According to r2SCAN, ordered Mg₀.₇₅Hg₀.₂₅S (Pmn2₁) has a formation energy of -1.29 eV/atom.
According to r2SCAN, Zr₃O (Cmmm) has a formation energy of -1.52 eV/atom.
At the r2SCAN level, YPdZn (P-62m) shows a formation energy of -0.76 eV/atom.
According to r2SCAN+rVV10, Cs(H₂SeO₃)(HSeO₃) (P1) has a formation energy of -1.15 eV/atom.